Within r²SCAN on r²SCAN+rVV10 geometries, Fe(Hf) substitutional point defect at the 180° domain wall with (010) wall plane in FE orthorhombic Pca2_1 Hf0.5Zr0.5O2 (wall: locally Pbca with tetragonal pattern reversed and polar layers in register, cation order: alternating planes along c, charge: -1, defect position: (0, 0, 0) in nonpolar parent cell, wall area per defect: 53 Å², wall motion: O crosses cation plane) (remark: not checked against measurements) is found to have an intrinsic domain-wall motion barrier (no defect) for the same wall area of 0.774 eV.
Within r²SCAN on r²SCAN+rVV10 geometries, Fe on the Ti site at the 180° ferroelectric domain wall on the (110) plane in tetragonal PbTiO3 (epitaxially strained to SrTiO3 (a and b fixed), charge state q = -1, defect at fractional coordinates (0.5, 0.5, 0.5) of the non-polar parent cell, one defect per 91 Å² of wall) (remark: not checked against measurements) is found to have an intrinsic domain-wall motion barrier (no defect) for the same wall area of 0.353 eV.